Calculated properties

crystal	case	functional	remark	result
Si(111) covered by 1 ML Cl (one per top Si atom)	etch step (*Si)2SiCl2 + F2(g) → (*Si)SiCl2F + *SiF (F2 breaking the Si-Si back bond; once the site has reacted with 1 Cl2), lateral cell area of 1.15 nm²	r2SCAN+rVV10	a structure isn't fully relaxed; an adsorbed atom starts beneath the surface; includes the strain of a crowded layer	Si-F distance at the transition state (a bond that the reaction forms, shorter of two) 3.23 Å; Si-F distance at the transition state (a bond that the reaction forms, longer of two) 3.68 Å; F-F distance at the transition state, a bond that the reaction breaks 1.49 Å; Si-Si distance at the transition state, a bond that the reaction breaks 2.50 Å; lower bound on the imaginary frequency of the transition state 176 cm^-1
a-SiO<sub>2</sub> (4.1 F/nm²)	etch step (*O)2SiF2 + HF(g) → (*O)SiF3 + *OH (HF breaking the Si-O back bond), Si site with initial bond lengths Si-F 1.56, 1.58 Å and Si-O 1.60, 1.61 Å, breaking the 1.61 Å bond, 1.45 nm² cell	r2SCAN+rVV10	one patch of a glass that a learned potential made; one site of one small amorphous model; the surface is metastable, as it has a lower form	Si-F distance at the transition state (a bond that the reaction forms) 1.88 Å; O-H distance at the transition state (a bond that the reaction forms) 1.13 Å; fluorine–hydrogen separation in the transition state for the bond that breaks 1.25 Å; silicon–oxygen separation in the transition state for the bond that breaks 1.77 Å; lower bound on the imaginary frequency of the transition state 701 cm^-1